Simulation summary

* clean (100) surface of TiN, surface Ti atom (bonded to 5 N, and to N of the adsorbate; 0.1 Å below the adsorbate-free surface's top heavy atom) beside intact adsorbed NMe3, coverage 0.86 per nm²: PBEsol ΔSCF on r²SCAN+rVV10 geometries (remark: its lab check passed, but had no case like this; its calibration, in a metal, may not carry over) Ti 2p3/2 XPS peak position on a Fermi-referenced binding-energy scale calibrated with one measured line 454.90 eV